First-principles data

BaCo(PO4)2 [C2/m] by r2SCAN+U => average volume per atom 12.7 A^3/atom
C22H28Cd2Cl2N4O6 [P-1, triclinic] by HSE06 => calculated Eg 4.64 eV
CdSeO3·H2O [Pnma, orthorhombic] by r2SCAN+rVV10 => bulk modulus divided by modulus of rigidity 2.11, longitudinal elastic wave velocity (vl) 3.35 km s⁻¹, shear sound velocity 1.80 km s⁻¹, average elastic wave velocity vm 2.01 km s⁻¹, TD 263 K, minimal lattice thermal conductivity (k_min) 0.75 W m⁻¹ K⁻¹
La8Cu3O16 [P1, triclinic] by r2SCAN => second-order elastic constant C24 4.7 GPa, second-order elastic constant C25 13.2 GPa, second-order elastic constant C26 -6.5 GPa, second-order elastic constant C34 -1.3 GPa, second-order elastic constant C35 -4.1 GPa, second-order elastic constant C36 10.9 GPa